Calculated properties

Calculations on one monolayer of SnGeSe2 in the SnS structure type, oriented with Ge,Se above and Sn,Se below (in a form with the polar displacement turned along the zigzag axis, on the polar form's lattice) with GGA-PBEsol (remark: not checked against measurements) yield a relative energy (polar phase set to zero) of 33.90 meV per 4-atom cell.
Calculations on copper on the cadmium site in cubic CdTe (in its lowest form at each charge) with DD-r2SCAN (remark: not checked against measurements) yield an E(-1/0) - E_VBM of 0.39 eV, a pressure coefficient of ε(0/-1) − E_V of -12 meV/GPa and a pressure coefficient of the energy separation from the (0/-1) level up to the CBM of 96 meV/GPa. As measured, CdTe (F-43m) has a defect level above the valence band of 0.15 eV (for Cu, acceptor, photoluminescence).
Calculations on a Ga atom (bonded to 4 O; 3.87 Å from the defect) at an O vacancy with one H 4.3 Å away (charge +1; as H on metal; the missing O was bonded to 3 Ga and 1 Zn; the metals nearest to the vacant site are Ga at 2.1 Å, Zn at 2.2 Å, Ga at 2.4 Å, Ga at 2.5 Å and Ga at 3.1 Å) in amorphous InGaZnO4 of low density (5.53 g/cm³) with HSE06 on r2SCAN geometries (remark: such values missed their lab check; a learned potential made the glass; the structure isn't a minimum in HSE06) yield a ⁷¹Ga NMR quadrupolar coupling parameter C_Q of 16.5 MHz.
With CCSD(T)//ωB97X-D3(BJ), we obtain for dissociative electron ionisation of an isolated Co(CO)2(NO)(OH2) molecule into Co(CO)2(NO)⁺, neutral H2O and 2 outgoing electrons (remark: not checked against measurements; some of this molecule's thresholds have a large triples correction) a thermodynamic threshold energy at 0 K of 8.30 eV.
Calculations on the dissociation of adsorbed Ti(CH3)2 into adsorbed Ti(CH3) and CH3 on Si-terminated C49 TiSi2(021) (lattice parameters a < c < b) with harmonic transition-state theory on optB88-vdW//rev-vdW-DF2 (remark: the same calculation in rev-vdW-DF2 missed its lab check on barriers) yield a log10 of the backward rate constant in site⁻¹ s⁻¹ at 300 °C and unit coverages of 7.2.
Calculations on oxygen at an interstitial site in NbSi2 (space group P6_222) (under 1 bar of O2, if no compound forms) with r2SCAN+rVV10 on rescaled r2SCAN geometries (remark: not checked against measurements; beyond the dilute limit, so only a formal value) yield a log10 of the equilibrium concentration of dissolved O in atoms per host atom at 100 °C of 1.6 and a log10 of the equilibrium concentration of dissolved O in atoms per host atom at 400 °C of -1.2.
With r2SCAN+rVV10, we obtain for the band of the scissor of PH2 bonded to Si (one mode per cell) at the reacting site after the step PH3(g) → PH2* + H* (at the two atoms of one dimer (bare Si and bare Si)) on clean Si0.75Ge0.25(001)-2×1 (2.4 nm² cell) (remark: not checked against measurements; the product may have lower forms) an IR band intensity per simulation cell (electric field along the surface normal) of 2.5 km/mol.
With r²SCAN, we obtain for an O atom (bonded to 2 Ga and 2 Zn; 3.15 Å from the defect) at interstitial H (charge -1; as H on metal; nearest metals Ga at 1.6 Å, Ga at 2.5 Å, Zn at 2.7 Å, Ga at 2.8 Å and Zn at 3.0 Å) in amorphous Ga-Zn-O with Ga:Zn = 1:1 (remark: not checked against measurements; a learned potential made the glass; usually not the lowest form at this charge; includes a lasting rearrangement of the glass; without the cell's charged background, about 0.2 eV higher per unit of positive charge; with the core hole its sign may differ) a ΔE_B(O 1s, initial state) with respect to the pristine-film O average of -0.57 eV and an initial-state oxygen 1s core-electron binding energy minus that of the same atom without the defect of -0.39 eV.
With r²SCAN, we obtain for the layered hexagonal polymorph of Al0.67Sc0.33N (kept unbuckled) containing 4.17% hafnium in its cation sublattice and 4.17% carbon in its anion sublattice (stress-free, one quasi-random Al30Sc16Hf2C2N46 cell) (remark: not checked against measurements) an a lattice parameter of 3.453 angstrom and a c lattice parameter of 4.339 angstrom.
Calculations on the Al(N,N'-dimethylacetamidinate)Cl2 fragment on Al/Ru-terminated RuAl(110) (Me-amd: N,N'-dimethylacetamidinate) with rev-vdW-DF2 yield an aluminum–nitrogen bond length in the adsorbate of 1.96 angstrom, a longest C-N bond length in the adsorbate of 1.47 angstrom, an internal C-C bond length of the adsorbate of 1.50 angstrom and a longest Al-Cl bond length in the adsorbate of 2.29 angstrom.
With HSE06 on r2SCAN+rVV10 geometries, we obtain for polar orthorhombic (Pca21) ZrO2 with V on 6.25% of the cation sites and N on 3.12% of the anion sites (stress-free, one quasi-random Zr30V2O62N2 cell, uniform polarization reversal with oxygen crossing the cation planes, through Pbcm) (remark: not checked against measurements) a transition-state energy for polarization switching, relative to the initial polar state of 156.6 meV per formula unit.
With PBEsol ΔSCF on HSE06 geometries, we obtain for a Si atom (bonded to 1 H at 1.68 Å and 4 Si at 2.35 to 2.51 Å; bonded to the added H; 7.8 Å into the Si from the other interface) at interstitial H (charge -1; 8.8 Å into the Si from the interface) in a stack of SiO2/Si(001) under 1.5% biaxial tension (remark: atoms' shifts narrowly missed their lab check; one small model of the interface; the frozen core made Si's shifts 12% too large in test molecules) a Si 2p BE shift (zero at the mean line inside defect-free Si) of -0.43 eV, an initial-state contribution to the Si 2p core-level shift relative to the mean line position inside the defect-free Si of -0.45 eV and a final-state shift ΔE_FS(Si 2p) from the mean line inside defect-free Si of 0.02 eV.
With PBEsol ΔSCF on r2SCAN+rVV10 geometries, we obtain for a Cl atom (in ClH2Si; bonded to Si) of reacted SiH2Cl2 (split into ClH2Si (on O) and Cl (on In)) on bare bixbyite In2O3(111) (coverage 0.56 per nm²) (remark: not checked against measurements; other products may be lower) an E_B(Cl 2p3/2) − E_B(Cl 2p3/2, Cl bonded to Si in SiH2Cl2 gas) of -0.82 eV.
With r²SCAN, we obtain for the 102 O atoms in amorphous Ga-Zn oxide (Ga:Zn = 5:1) (defect-free, quenched sample 5) (remark: not checked against measurements; a learned potential made the glass) a standard deviation of the initial-state O 1s core-level shift across atoms of 0.34 eV, a min. O 1s ΔE_B (initial state, vs. mean) of -1.28 eV and a largest upward shift of the O 1s core-level binding energy from its site-averaged value (initial-state model) of 0.77 eV.
Calculations on titanium on the hafnium site adjacent to the oxygen vacancy in monoclinic HfO2 (on the O site with 3 Hf neighbours at a mean 2.08 Å, net spin 1 μB at charge +1 and 2 μB at charge 0) with r²SCAN (remark: the spin is unsure; the host also self-traps holes; such values missed their lab check) yield a full width at half maximum of the emission band at 0 K for hole capture at charge 0 of 0.48 eV.
With r2SCAN+rVV10, we obtain for a substrate-free Hf0.5Zr0.5O2 film 6 cation layers thick, cut parallel to the (111) plane of the monoclinic P21/c crystal (Hf and Zr in alternate planes, bare, doped with 2 Gd for Hf and 1 O vacancy per 49 Å² cell, dopants in the outermost cation layer) (remark: this method missed its lab check) a seg. energy w.r.t. mid-slab (favorable if negative) of -1.116 eV per Gd.
Calculations on a freestanding (10-10) thin film (t = 1.78 nm) of Ti (space group P6_3/mmc) (14 atomic layers, both faces Ti-terminated and cut 0.85 Å above the next layer) with RPBE on rescaled r2SCAN geometries (remark: this method missed its lab check on elements' work functions) yield an electron work function of 3.75 eV.
Calculations on the aqueous cleavage of the Si-C bond of Si(OH)2F-CH2SiH3 (a cluster model of SiC or SiCO) by HF with H3O⁺ (3 further explicit waters, etchant at 1 mol/L, its parts already together, associative path) with r2SCAN-D4/SMD//B3LYP-D4 (remark: this method missed its lab check) yield an overall free-energy barrier ΔG‡ (25 °C, largest climb from the reactants or any earlier minimum) of 138.0 kJ mol⁻¹ and a log10 of the reaction rate per bond in 1/s from the Eyring equation at 25 °C with the preassociated etchant complex at 1 M of -11.4.
Calculations on potassium at an interstitial site in bromellite (BeO) with r²SCAN (remark: this charge state isn't settled; may be far off, from a poor partition) yield a Bader charge on K for defect charge state q = -1 of 0.70 e.
With binary-encounter-Bethe (BEB) theory on G0W0 levels//ωB97X-D3(BJ), we obtain for gaseous BeCl (name: beryllium monochloride) (remark: not checked against measurements) a total electron ionization cross section at 70 eV of 5.53 Å², a total electron ionization cross section at 100 eV of 5.15 Å², a total electron ionization cross section at 200 eV of 3.84 Å², a total electron ionization cross section at 500 eV of 2.16 Å² and a total electron ionization cross section at 1000 eV of 1.28 Å².
Calculations on boron on the aluminum site adjacent to calcium on the aluminum site in w-AlN (charge -1, Cs symmetry, local vibrational mode: the 3rd highest of 3, mostly of atoms other than the defect's B, in a phonon gap) with PBEsol at r2SCAN's lattice (remark: its lab check passed, but had no case like this) yield a harmonic frequency of 598 cm-1.
With DD-RSH-CAM, we obtain for silicon on the antimony site in ordered AlSb0.75As0.25 (space group P-43m) (an ordered alloy) (remark: this method missed its lab check) a highest thermodynamically stable charge state of 0.00 e and a minimum stable charge q_min of -1 e.
With DFT-LDA, we obtain for polar orthorhombic (Pca21) ZrO2 with Sc on 6.25% of the cation sites and W on 3.12% of the cation sites (stress-free, one quasi-random Zr29Sc2WO64 cell) a one third of the trace of the static dielectric tensor at fixed strain of 25.0, a κ along the long axis a (static, fixed strain) of 21.5, a static relative permittivity ε_r along the b axis at constant strain of 27.3 and an ε_cc(0) at fixed strain, c being the polar axis of 26.3.
Calculations on iron on the gallium site adjacent to phosphorus on the nitrogen site in alpha-GaN (charge -1, Cs symmetry) with r²SCAN yield an average P–Ga bond length over 3 bonds to the defect P of 2.197 angstrom and a net μ_spin of 4 μ_B.
Calculations on one He atom in LaAlO3 in non-crystalline form (at one cell's lowest site, centred 2.56 Å from the nearest atom of the undisturbed glass, closest contacts He to O 2.62 Å and He to O 2.62 Å, at rest) with r2SCAN+rVV10 (remark: a learned potential made the glass) yield a q_Bader(He) of -0.03 e, a maximum displacement magnitude among the glass matrix atoms of 0.07 angstrom and a glass deformation energy E_def of 0.01 eV.
Calculations on indium on the nitrogen site in WN (space group Pm-3m) with PBEsol on r2SCAN geometries (remark: not checked against measurements) yield a dissolution energy of In with bulk In and N2 as reference states of 5.60 eV.
Calculations on perovskite-phase SrZrO3 with 1 yttrium substituted for zirconium and 1 hydrogen interstitial for every 8 formula units (lowest arrangement found, stress-free, space group P1, pseudocubic axes a ≤ b ≤ c) with GGA-PBEsol (remark: not checked against measurements) yield a unit cell parameter a of 4.082 angstrom, a unit-cell edge length b of 4.110 angstrom, a unit cell parameter c of 4.148 angstrom, a V/Z of 69.59 Å³, a mean angle subtended at a shared anion by adjacent octahedral cations of 153.1 ° and a max. cell-angle deviation from 90° of 0.7 °.
With CCSD(T)//ωB97X-D3(BJ), we obtain for the gas-phase dissociative electron attachment e⁻ + La(NMe2)2(OH) → La(NMe2)(OH) + NMe2⁻ (remark: not checked against measurements) a thermodynamic threshold energy at 0 K of 2.86 eV.
Calculations on layered hexagonal AlN alloyed with Ca and Zr (8.33% and 8.33% of the cation sublattice, respectively), flat layers imposed (clamped to the wurtzite phase's (0001) plane at +1% biaxial strain, one quasi-random Al40Ca4Zr4N48 cell) with DFT-LDA (remark: not checked against measurements) yield an a lattice parameter of 3.221 angstrom and a c lattice parameter of 4.439 angstrom.
Calculations on the NiCl* → Ni* + Cl* step on Si-terminated NiSi2(111) carrying a preadsorbed nickel density of 15.6 per nm² (1.15 nm² cell) with optB88-vdW//rev-vdW-DF2 (remark: the same calculation in rev-vdW-DF2 missed its lab check on clean surfaces' barriers; the saddle has no imaginary mode on a rigid slab) yield an intrinsic activation energy of the surface step, from the adsorbed reactant of 0.73 eV and a reverse activation barrier from the separately adsorbed products of 0.10 eV.
With ωB97M-V//r2SCAN+rVV10, we obtain for the etch step *TiBr + HBr(g) → *TiBr-Br + H (on 1 O) (HBr splitting its H-Br bond; once the site has reacted with 1 HBr) on bare tetragonal SrTiO3(001), TiO2-ended (1.21 nm² cell) (remark: not checked against measurements) a pre-reaction adsorption energy, negative for a bound state of -0.56 eV.
Calculations on an O atom (bonded to 1 In and 2 Ga at 1.82 to 2.21 Å) (the 2nd highest in coupling of 3 such) in amorphous In-Ga-O with In:Ga = 1:5 (defect-free, quenched sample 6) with r2SCAN with semicore states (remark: such values missed their lab check; a learned potential made the glass) yield an electric quadrupole coupling constant C_Q of the O-17 nucleus of 6.01 MHz.